Computed values

At the MACE-MPA-0+D3(BJ) (machine-learned potential) level, ordered In0.2Al0.8P0.4As0.6 in Imm2 shows a formation energy of -0.4 eV/atom.
According to r2SCAN+SOC, SrPd2Sb in Pnma (remark: doubtful: it includes the strain energy of another functional's geometry) has a formation energy of -0.8 eV/atom.
At the PET-OMat-S (machine-learned potential) level, Be4Si4SbNAs6 in P1 shows a formation energy of -0.1 eV/atom.
According to r²SCAN, MgTiZn in P4/nmm has a formation energy of -0.1 eV/atom.
At the GGA-PBEsol level, Mg2AgAuIn2Te6 in P1 shows a formation energy of -0.4 eV/atom.
At the MACE-MPA-0 (machine-learned potential) level, NaBa3SrTa3O12 in R-3m shows a formation energy of -3.0 eV/atom.
According to r2SCAN+D3(BJ)+SOC, a free-standing 2D crystal of HgB2C8N8 in P-3m1 (layer count 1) has a formation energy of 0.4 eV/atom.
According to HSE, NiPtTe10 in C2/m (remark: doubtful: it includes the strain energy of another functional's geometry) has a formation energy of -0.1 eV/atom.
At the GGA-PBEsol level, ordered Hf0.25Zr0.75TiGe in Amm2 shows a formation energy of -0.8 eV/atom.
At the rVV10 level, a free-standing 2D crystal of AgSb2Te4 in R-3m (layer count 1) shows a formation energy of 0.0 eV/atom.
At the GGA-PBEsol level, WFePt2 in I4/mmm shows a formation energy of -0.2 eV/atom.
According to DFT-LDA, WSnS2Se2 in Cm (remark: doubtful: it includes the strain energy of another functional's geometry) has a formation energy of -0.3 eV/atom.